DFT results

crystal; symmetry; system; functional; result
Nb5TcNi2B6; Cm; -; DFT-r2SCAN; electrical resistivity due to phonon scattering at 300 K in the direction of highest conductivity (r²SCAN plus any spin-orbit coupling correction) 58.05 μΩ cm
LaZn10Al2; Fmmm; -; DFT-r2SCAN; electrical resistivity due to phonon scattering at 300 K in the direction of highest conductivity (r²SCAN plus any spin-orbit coupling correction) 16.21 μΩ cm
PdCuBe4; F-43m; spin-orbit: if heavy; DFT-r2SCAN; "electrical resistivity due to phonon scattering at 300 K in the direction of highest conductivity (r²SCAN plus any spin-orbit coupling correction) 7.03 μΩ cm; maximum-to-minimum directional resistivity ratio from r2SCAN with any spin-orbit coupling correction 1.00; phonon-limited resistivity at 77 K from the Ziman formula (r2SCAN, including any spin-orbit correction) 0.57 μΩ cm; relative temperature coefficient of the electron-phonon resistivity, d(ln ρ)/dT, at 300 K 0.465 % per K; Drude momentum relaxation time of electrons at 300 K in r2SCAN, with any spin-orbit coupling correction included 17.1 fs; ω_p (r2SCAN + SOC correction, if any) 6.37 eV"
Fe4AlSi3; P4/mmm; spin-orbit: if heavy; DFT-r2SCAN; "electrical resistivity due to phonon scattering at 300 K in the direction of highest conductivity (r²SCAN plus any spin-orbit coupling correction) 5.27 μΩ cm; maximum-to-minimum directional resistivity ratio from r2SCAN with any spin-orbit coupling correction 1.26; phonon-limited resistivity at 77 K from the Ziman formula (r2SCAN, including any spin-orbit correction) 0.36 μΩ cm; relative increase in electron-phonon resistivity with temperature at 300 K in r²SCAN (spin-orbit correction included, if any) 0.435 % per K; Drude momentum relaxation time of electrons at 300 K in r2SCAN, with any spin-orbit coupling correction included 44.7 fs; ω_p (r2SCAN + SOC correction, if any) 4.40 eV"